HSE06 predicts that Y<sub>4</sub>C<sub>7</sub> [P2<sub>1</sub>/c] has a magnetic moment per atom of 0.00 μ_B/atom.